| formula | symmetry | system | method | remark | lowest principal value of the migration dipole tensor, P_saddle − ⟨P_ground⟩ with the ground state averaged over its orientations (positive when it dilates the lattice) [eV] | middle eigenvalue of ΔP = P_saddle − ⟨P_ground state⟩, with ⟨ ⟩ the average over orientations (positive for lattice expansion) [eV] | largest eigenvalue of ΔP_ij = P_ij(saddle) − ⟨P_ij(ground state)⟩ averaged over orientations (positive for lattice expansion) [eV] |
|---|---|---|---|---|---|---|---|
| Ta | Im-3m | O migration by the interstitial mechanism, path: the lowest for long-range travel | r2SCAN | the same calculation in PBEsol missed its lab check | 2.1 | 4.8 | 4.8 |